Computed values

trigonal Ba1 Cu2 S4 Sn1 (P3121) was studied in MACE-MPA-0 (machine-learned potential), where its formation energy equals -0.81 eV/atom.
Within rVV10, an atomically thin sheet of orthorhombic Ga1 In3 S1 Se3 (Pmc21) (2 layers thick) is found to have an ionization potential of 5.81 eV.